First-principles data

- monoclinic AlGa2O6Sc (C2/c), at 300 K: DFT (r2SCAN) lattice thermal conductivity κ_L in the a direction 10 W/(m K), lattice thermal conductivity along the b axis 11 W/(m K), LTC along the c-axis 16 W/(m K)
- monoclinic KOH·H2O (P21/c): DFT (r2SCAN) frequency of the strongest IR mode 2630 1/cm, integrated intensity of the strongest infrared absorption band 3269 km/mol, IR intensity summed over all modes 6480 km/mol, highest LO frequency of the IR-active modes 3683 1/cm
- Hf2ZrPt4Sb4 (I-42m), holes: r2SCAN + SOC (remark: The undoped crystal's own electrons and holes change the coefficient by 10 μV/K or more up to 10¹⁸ per cm³ at 900 K, and the second set's often at heavier doping and lower temperature too. Those values hang on the gap, and on giving electrons and holes the same relaxation time. HSE06 gives these bands a gap of 1.33 eV) thermopower S with 1e+18 carriers/cm³ at 600 K 643 μV K⁻¹, thermopower S with 1e+19 carriers/cm³ at 600 K 446 μV K⁻¹, thermopower S with 1e+20 carriers/cm³ at 600 K 259 μV K⁻¹, thermopower S with 1e+21 carriers/cm³ at 600 K 104 μV K⁻¹
- monoclinic MoO3 (Pc): r2SCAN and r2SCAN+rVV10 refractive index with the optical electric field at polar angle 76° from the z-axis and azimuthal angle 0° from the x-axis 1.945, refractive index with the optical electric field at polar angle 14° from the z-axis and azimuthal angle 180° from the x-axis 2.504, refractive index for light polarized along the b axis 2.553; vs lab value: MoO3 (Pnma): refractive index 2.3
- rhombohedral HfMgN2 (R-3m): DFT (r2SCAN) specific heat at constant volume at 298 K 0.328 J g⁻¹ K⁻¹
- Mg2AlSbO6 (R3), electrons: HSE06 + SOC thermopower S with 1e+18 carriers/cm³ at 300 K -379 μV K⁻¹, thermopower S with 1e+19 carriers/cm³ at 300 K -191 μV K⁻¹, thermopower S with 1e+20 carriers/cm³ at 300 K -58 μV K⁻¹
- InIrO4 (P21/c): DFT (r2SCAN) volume 11.8 Å^3/atom
- trigonal IrO6ScTi (P-31c): PBEsol+U total (electronic + ionic) dielectric constant 38.9